Computed values

## Ru (elemental ruthenium) [Fm$\bar{3}$m], [110] tensile deformation with full transverse and shear relaxation
r2SCAN meta-GGA results
remark: past the first instability in r2SCAN
transverse strain (along [001], at 5% tensile strain): -2.3 %
transverse strain (along [001], at 7.5% tensile strain): -3.2 %
transverse strain (along [001], at 10% tensile strain): -4.2 %
transverse strain (along [001], at 12.5% tensile strain): -5.2 %
transverse strain (along [001], at 15% tensile strain): -6.4 %
transverse strain (along [001], at 17.5% tensile strain): -7.9 %

## Cu (copper) [Fm$\bar{3}$m], periodically ordered alloy containing 1 Al_Cu per 16 Cu lattice sites, neutral Cu$_{15}$Al cell with Im-3m symmetry, [110] tension, lateral contraction and shears free to relax
r2SCAN meta-GGA results
transverse strain (along [001], at 8.1% tensile strain): -8.3 %
transverse strain (along [001], at 8.8% tensile strain): -9.1 %
transverse strain (along [001], at 10% tensile strain): -11.1 %

## Ge (germanium) [P6$_{3}$/mmc], hexagonal-diamond structure, in tension along [10-10], other stresses relaxed
r2SCAN meta-GGA results
transverse strain (along [-12-10], at 1% tensile strain): -0.2 %
transverse strain (along [-12-10], at 2.5% tensile strain): -0.5 %
transverse strain (along [-12-10], at 5% tensile strain): -1.0 %
transverse strain (along [-12-10], at 7.5% tensile strain): -1.3 %
transverse strain (along [-12-10], at 10% tensile strain): -1.7 %
transverse strain (along [-12-10], at 12.5% tensile strain): -2.0 %

## TiN [Fm-3m], ordered alloy with Cr on 1 of 8 Ti sites, neutral Ti7CrN8 cell of symmetry Fm-3m, in tension along [100], other stresses relaxed
r2SCAN meta-GGA results
remark: the magnetic moment jumps along the path
transverse strain (along [010], at 1% tensile strain): -0.2 %
transverse strain (along [010], at 2.5% tensile strain): -0.4 %
transverse strain (along [010], at 5% tensile strain): -0.8 %
transverse strain (along [010], at 6.2% tensile strain): -1.0 %
transverse strain (along [010], at 7% tensile strain): -1.1 %

## NbN (niobium(III) nitride) [Fm$\bar{3}$m], compressive loading in the [111] direction, uniaxial stress state
r2SCAN meta-GGA results
remark: in r2SCAN the structure is unstable, or nearly so, even before it's strained
transverse strain (along [1-10], at 0.8% compressive strain): 0.3 %
transverse strain (along [1-10], at 2% compressive strain): 0.8 %
transverse strain (along [1-10], at 4% compressive strain): 1.6 %
transverse strain (along [1-10], at 6% compressive strain): 2.3 %
transverse strain (along [1-10], at 8% compressive strain): 3.1 %
transverse strain (along [1-10], at 10% compressive strain): 4.0 %